Computed values

* Tl2PBr (P4/mmm): PBE calculated band gap 0.00 eV
* La2BiAlO6 (P4/mmm): WC calculated band gap 0.00 eV
* monoclinic TaNbV2O10 (Pm, no. 6): PBEsol ε(0) 46.7
* CdSnGa4O8 (F-43m): LDA electron band mass 0.61 mₑ
* trigonal Hg4Se3Te (P3m1, no. 156), fixed Cd4Se3Te cell: SevenNet-l3i5 (machine-learned potential) elastic constant C44 8.31 GPa, ν_VRH 0.404, vL (polycrystal) 2.707 km s⁻¹, aggregate shear-wave velocity VS 1.086 km s⁻¹, elastic-constant Debye temperature TD 115.9 K
* tetragonal NaZn2In2 (I4/mmm, no. 139): PET-OMat-S (machine-learned potential) average volume per atom 23.4 A^3/atom
* cubic Sr2MnFeO6 (Fm-3m, no. 225): PET-OMat-S (machine-learned potential) (remark: without LO-TO splitting) maximum zone-center phonon frequency (no LO-TO splitting) 614 cm^-1
* orthorhombic Cu2AlGaO4 (Imm2, no. 44), under biaxial strain of +1% in the (001) plane: PBEsol average volume per atom 10.6 A^3/atom
* RbGeI3 (Pm-3m), on the lattice of CsGeI3: r2SCAN electron band mass 0.09 mₑ
* trigonal MgGeN2 (P3m1, no. 156): PET-MAD-S 1.6+D3(BJ) (machine-learned potential) elastic constant C44 66.13 GPa, ν_VRH 0.249, vL (polycrystal) 7.584 km s⁻¹, aggregate shear-wave velocity VS 4.384 km s⁻¹, elastic-constant Debye temperature TD 636.3 K
* orthorhombic Hf4CN3 (Cmmm, no. 65), under biaxial strain of +2% in the (100) plane: PBEsol near-Fermi-level density of states (DOS, window half-width ≈ 0.2 eV) 0.258 states/eV per atom, energy relative to the unstrained structure 15.82 meV atom⁻¹, mean in-plane stress (negative in compression) 10.67 GPa
* orthorhombic MnNiZn2Te4 (Pmm2, no. 25), under biaxial strain of +2% in the (001) plane: PET-OMat-S (machine-learned potential) energy relative to the unstrained structure 2.484 meV atom⁻¹, mean in-plane stress (negative in compression) 0.719 GPa